Q: What does r2SCAN+rVV10+SOC give for an In substitutional on Zn in Sc4RhNi2Zn [R-3m] (1 out of 4)?
A: The average DOS within approximately ±0.4 eV of the Fermi level is 0.617 states/eV per atom.

Task: estimate the HISS result for a thin film exposing the (010) face of Tl4InI5 (approximately 10 Å thick, with Na on the outermost In sites).
Answer: calculated lowest direct band-gap energy E_dir 2.729 eV

Task: estimate the hybrid DFT (HSE06) result for La3Pt2AuIn3 [P-62m].
Answer: calculated energy band gap 0.00 eV

Q: What does HISS give for L12 CrPt3(311) surface (7.0-Å-thick slab)?
A: The calculated energy band gap is 0.00 eV.

Q: What does HISS give for Cd3Zn2SeTe4 [Imm2]?
A: The calculated lowest direct band-gap energy E_dir is 1.874 eV and the orientationally averaged effective hole mass (harmonic average) is 0.262 mₑ.

Task: estimate the PET-OMat-S (machine-learned potential) result for Mg4IrCu [P4/mmm].
Answer: cell volume per atom 17.2 Å³ per atom

Q: What does DFT (r2SCAN) give for NiCu4 [I4/mmm]?
A: The lattice parameter along the a axis is 2.515 angstrom, the lattice parameter c is 17.70 angstrom, the density is 9.282 g/cm3, the mean NN distance is 2.494 angstrom and the shortest interatomic distance is 2.480 angstrom.

Q: What does EAM (force field) give for Pd2Ag7 [P-31m]?
A: The cell volume per atom is 16.5 Å³ per atom.

Q: What does DFT (PBEsol) give for In5PAs4 [Imm2]?
A: The ΔH_f is -0.21 eV atom⁻¹.

Q: What does r2SCAN+D3(BJ) give for an atomically thin sheet of 2H-tungsten disulphide (1L)?
A: The cleavage energy E_cl is 0.46 J/m^2.

Task: estimate the DFT (r2SCAN) result for the (100) surface of HfO2 [Pbcn] (9.8 Å film).
Answer: CBM depth below vacuum 3.08 eV
As measured, HfO2 (phase not stated) has an electron affinity of 2.7 eV.

Q: What does DFT (r2SCAN) give for a neutral C interstitial in Sc3Ru2Au [P4/mmm] (24-atom cell, from the pure elements)?
A: The defect formation energy is 0.56 eV.